[BEEF-vdW] orthorhombic WTaAl₂ [Cmmm, #65]: electronic DOS in a window of about ±0.2 eV centered on the Fermi energy = 0.608 states/eV per atom, mean magnitude of the group velocity on the Fermi surface = 5.420 10⁵ m/s, directionally averaged bare plasma frequency = 6.264 eV, direction-averaged ρλ = 8.419 10⁻¹⁶ Ω m²
[PET-MAD-S 1.6 (machine-learned potential)] tetragonal HfZr₂Al [I4/mmm, #139]: ΔEf = -0.24 eV per atom
[vdW-DF2] tetragonal TaNi₂Si₂ [I4/mmm, #139]: electronic DOS in a window of about ±0.2 eV centered on the Fermi energy = 0.497 states/eV per atom
[r²SCAN] tetragonal lithium niobate [P4mm, #99]: ΔEf = -2.77 eV per atom; vs lab value: LiNbO3 (R3c): formation enthalpy -1338 kJ/mol
[GW (G0W0 from LDA)] cubic cesium calcium bromide, +1% uniaxial strain along [001]: computed lowest direct bandgap = 6.705 eV
[LDA] cubic NbRuCuAl [F-43m, #216]: elastic stiffness c44 = 83.36 GPa, Voigt-Reuss-Hill Poisson ratio ν_VRH = 0.404, vL (polycrystal) = 5.667 km/s, polycrystalline shear wave velocity = 2.276 km/s, elastic Debye temperature θD = 319.3 K
[PET-OMat-S (machine-learned potential)] defect chalcopyrite manganese gallium selenide, -2.4% biaxial strain in the (001) plane: E_strain = 4.041 meV atom⁻¹, average in-plane stress (tensile positive) = -1.082 GPa
[MACE-MPA-0 (machine-learned potential)] hexagonal SrAgSn [P6₃/mmc, #194] (remark: without LO-TO splitting): top zone-centre optical mode = 129 cm-1